crystal  space group  case  functional  remark  result
La2O2Te  P-3m1, No. 164  -  r2SCAN meta-GGA  -  C13 58.74 GPa; C33 161.1 GPa; C44 56.09 GPa; Poisson's ratio νH in the Hill approximation 0.272; longitudinal sound velocity vl (polycrystalline) 4.781 km/s; transverse wave speed cT in a polycrystalline solid 2.675 km/s
AgCuBa2C  P4/mmm, No. 123  -  r2SCAN meta-GGA  -  volumetric mass density 5.875 g/cm3; mean distance to the closest neighbouring atom 2.621 Å; a 5.904 Å; unit-cell edge length c 3.714 Å; ⟨dNN⟩ (Cu site, 2-fold coordination) 1.857 Å
Sc4Ba3O9  R-3, No. 148  -  HSE06 hybrid DFT  -  calculated band gap 5.09 eV
Al5P4Sb  Imm2, No. 44  -  r2SCAN meta-GGA  -  hole conductivity effective mass (directional harmonic mean) 0.348 m0
Pb4HgTeSe4  I4/m  -  PET-OMAD-S (machine-learned potential)  without LO-TO splitting  maximum zone-center phonon frequency (no LO-TO splitting) 121 cm⁻¹
CdZn3La6  Amm2, No. 38  -  DFT (PBEsol)  -  DOS within ~0.4 eV of EF 1.039 states/eV per atom; Voigt–Reuss–Hill shear modulus 21.12 GPa; isotropic Young's modulus in the Voigt–Reuss–Hill (VRH) scheme 52.05 GPa; Γ-point frequency of the computational cell's topmost phonon branch 141.8 cm⁻¹; mixing energy relative to La3Zn2 and La3Cd2 in the I4/mmm structure 9.101 meV atom⁻¹; Poisson's ratio νH in the Hill approximation 0.232
Pb2HgCl4  C2/m, No. 12  -  DFT (PBEsol)  -  frequency of the lowest Γ-point optical mode (negative values denote imaginary frequencies) 13.77 cm⁻¹; mean electronic dielectric constant ε∞ 4.361; long-wavelength refractive index n∞ averaged over polarisation directions 2.088
Al2Cd3La  P6/mmm, No. 191  -  HSE06 hybrid DFT  -  calculated band gap 0.00 eV
NiAsSe  Pmn21  -  DFT (PBEsol)  -  K0 120 GPa
Zr6C  P-31m, No. 162  -  DFT (PBEsol)  -  K0 107 GPa
CaMg5P4  P-3m1  -  SevenNet-l3i5+D3(BJ) (machine-learned potential)  without LO-TO splitting  maximum zone-center phonon frequency (no LO-TO splitting) 318 cm⁻¹
ZnSrO2  R-3m, No. 166  +2% biaxial strain parallel to (10-10)  DFT (PBEsol)  -  static dielectric constant ε0 7.4
Al4AgNi2Ru  P4/mmm, No. 123  -  DFT (PBEsol)  -  frequency of the lowest Γ-point optical mode (negative values denote imaginary frequencies) 101.1 cm⁻¹; phonon-limited basal-plane resistivity at 300 K 15.27 μΩ·cm; phonon contribution to the c-axis resistivity at 300 K 17.81 μΩ·cm; λ 0.406; electron mean free path (EMFP) at 300 K 9.176 nm
NiCuBa2O4  C2/m, No. 12  (001) plane strained biaxially by -3%, remaining dimensions unchanged  GW (G0W0@r2SCAN)  -  calculated band gap 2.01 eV
WV6Si  Pm-3, No. 200  -  PET-OMat-S (machine-learned potential)  -  longitudinal sound velocity vl (polycrystalline) 6.213 km/s; transverse wave speed cT in a polycrystalline solid 3.096 km/s; θD from the mean sound velocity 432.5 K
PdVS2  P-6m2, No. 187  -  PET-OMat-S (machine-learned potential)  -  atomic volume 16.1 Å3/atom